Computed values

With binary-encounter-Bethe (BEB) theory on Hartree-Fock orbitals with an ωB97M-V threshold, we obtain for gaseous AlH2(SMe) (name: dihydrido(methanethiolato)aluminium) (remark: this method missed its lab check) a maximum total electron ionization cross section σ_max of 10.5 Å².
With binary-encounter-Bethe (BEB) theory on Hartree-Fock orbitals with an ωB97M-V threshold, we obtain for gaseous AsCl2(OiPr) (name: dichloro(isopropoxy)arsine) (remark: this method missed its lab check) a maximum total electron ionization cross section σ_max of 18.1 Å².
With binary-encounter-Bethe (BEB) theory on G0W0 levels//ωB97X-D3(BJ), we obtain for gaseous Mo(NtBu)Br (name: bromo(tert-butylimido)molybdenum) (remark: not checked against measurements) a maximum total electron ionization cross section σ_max of 23.8 Å² and a position of the maximum in the electron ionisation cross-section of 69 eV.
Calculations on gaseous W(C6H6)(CO)3 (name: (benzene)tricarbonyltungsten) with binary-encounter-Bethe (BEB) theory on G0W0 levels//ωB97X-D3(BJ) (remark: not checked against measurements) yield a maximum total electron ionization cross section σ_max of 30.0 Å² and a position of the maximum in the electron ionisation cross-section of 76 eV.
With binary-encounter-Bethe (BEB) theory on G0W0 levels//ωB97X-D3(BJ), we obtain for gaseous P2H4 (name: diphosphane) (remark: this method missed its lab check) a maximum total electron ionization cross section σ_max of 9.49 Å².
Calculations on gaseous GaF2(NH2) (name: amidodifluorogallium) with binary-encounter-Bethe (BEB) theory on Hartree-Fock orbitals with an ωB97M-V threshold (remark: this method missed its lab check) yield a maximum total electron ionization cross section σ_max of 6.71 Å².
With binary-encounter-Bethe (BEB) theory on G0W0 levels//ωB97X-D3(BJ), we obtain for gaseous MoCpMe(CO)3 (name: tricarbonyl(cyclopentadienyl)(methyl)molybdenum) (remark: not checked against measurements) a maximum total electron ionization cross section σ_max of 30.2 Å² and a position of the maximum in the electron ionisation cross-section of 78 eV.
Calculations on gaseous GeFBr3 (name: tribromofluorogermane) with binary-encounter-Bethe (BEB) theory on G0W0 levels//ωB97X-D3(BJ) (remark: this method missed its lab check) yield a maximum total electron ionization cross section σ_max of 15.7 Å².